Crystal; System; Theory; Remark; Result
amorphous ternary oxide containing indium and zinc in a mole ratio of 5 to 1; In atom (bonded to 4 O at 2.03 to 2.11 Å), defect-free, quenched sample 6; r²SCAN; "such values missed their lab check, which had only other elements; a learned potential made the glass"; "indium-115 quadrupolar coupling C_Q 205 MHz; quadrupolar asymmetry 0.25"
a-In–Ga–Zn–O with cation ratio In:Ga:Zn = 5:1:6; "In atom (bonded to 6 O; 2.59 Å from the defect) at an O vacancy holding two H (charge +2; as one H on metal and a hydroxyl; the missing O was bonded to 2 In and 1 Ga; nearest metals Ga at 1.8 Å, In at 2.3 Å, In at 2.4 Å, Zn at 3.4 Å and Zn at 3.7 Å)"; LAK on r2SCAN geometries; "such values missed their lab check, which had only other elements; a learned potential made the glass"; indium-115 quadrupolar coupling C_Q -168 MHz